According to PBEsol, the (2 1 0) surface plane of ReNaO3 [Pm-3m, cubic] has an E_surf of 1.27 J m-2.
According to r2SCAN, the (1 0 -1) surface plane of Hf3Sc2P6 [C2/m, monoclinic] has an E_surf of 0.85 J m-2.
At the r2SCAN level, the (0 0 1) surface plane of Ti2YRbO6 [P4/mmm, tetragonal] shows an E_surf of 0.34 J m-2.
According to r2SCAN, the (010) surface of Ca4Bi6O13 [Amm2] has an E_surf of 0.34 J m-2.
At the r2SCAN level, the (1 3 -3) surface plane of ZnMg2S3 [Cc, monoclinic] shows an E_surf of 0.63 J m-2.
According to r2SCAN, the (01-15) surface of Ga7Al8SbAs16 [R3m] has an E_surf of 0.73 J m-2.
At the r2SCAN+rVV10 level, the (0 1 5) surface plane of silver bismuth sulphide (AgBiS2) [Pnma, orthorhombic] shows an E_surf of 0.46 J m-2.
According to r2SCAN+rVV10, the (101) surface of AgCdBeAlS4 [I-4] (remark: may be polar) has an E_surf of 0.91 J m-2.
At the r2SCAN+rVV10 level, the (001) surface of ZrSnS3 [Pnma] shows an E_surf of 0.22 J m-2.
According to r2SCAN, the (10-11) surface plane of Pb3Mg3Sc2 [P6_3/mcm, hexagonal] (remark: perhaps lowered by a distortion) has an E_surf of 0.78 J m-2.
At the LDA level, the (011) surface of Pt5Si4 [P21/m] shows an E_surf of 1.55 J m-2.
At the r2SCAN level, the (0001) surface of TlBa4InTa2O12 [R-3] (remark: may be polar) shows an E_surf of 1.39 J m-2.